Calculated properties

With PBEsol, we obtain for the band of the antisymmetric C-H stretch of CH3 bonded to N (the 3rd highest in wavenumber of 3 such; one mode per cell) at the reacting site before the step O-H* + (O)2Hf(NEtMe)2* → (O)3Hf(NEtMe)* + HNEtMe (earlier: Hf(NEtMe)4 binds at O-H and loses NEtMe as HNEtMe, then the grafted group loses NEtMe as HNEtMe to another O-H) on amorphous SiO2 with 4.1 OH per nm² (1.5 nm² cell) (remark: not checked against measurements; one small patch, and a learned potential made the glass) an infrared intensity (per cell, field normal to the surface) of 0.9 km/mol.